Simulation summary

H interstitial at the interface of coherently strained Si$_{0.5}$Ge$_{0.5}$ on Si(001), 0.0 Å into the Si from interface 1, bonded to 1 Ge + 1 Si at charge +1, bonded to 1 Si at charge -1 / r2SCAN (remark: one site in one model; shallow levels aren't counted) / stable charge with the Fermi level at the VBM of Si0.5Ge0.5 1 e / stable charge with the Fermi level at the CBM of Si0.5Ge0.5 -1 e
SiO$_2$ on pseudomorphic Si$_{0.5}$Ge$_{0.5}$(001) with the in-plane lattice constant of Si, Si dangling bond (backed by two Si and one Ge, a centre of the Pb family) near the interface, 0.9 Å into the Si0.5Ge0.5 from interface 1 / HSE06 (remark: one site in one model; shallow levels aren't counted) / stable charge with the Fermi level at the VBM of Si0.5Ge0.5 0.00 e / stable charge with the Fermi level at the CBM of Si0.5Ge0.5 -1 e
H_i near the HfO$_2$/SiO$_2$/Si$_{0.5}$Ge$_{0.5}$(001) interface (Si$_{0.5}$Ge$_{0.5}$ strained to Si), 6.7 Å into the Si0.5Ge0.5 from interface 1, the upper (001) face of Si0.5Ge0.5 against SiO2, bonded to 1 Ge + 1 Si at charge +1, bonded to 1 Si at charge -1 / r2SCAN (remark: one site in one model; shallow levels aren't counted; includes a wider rearrangement of the stack; its depth differs with its charge) / stable charge with the Fermi level at the VBM of Si0.5Ge0.5 1 e / stable charge with the Fermi level at the CBM of Si0.5Ge0.5 -1 e